First-principles data

Task: estimate the r2SCAN result for interstitial Zn in ZnRuO4 (P2/c).
Answer: excess volume of the cell with one added Zn atom over the pristine cell 12.6 Å^3 and net cell magnetic moment change ΔM for one added Zn atom 0.71 Bohr magnetons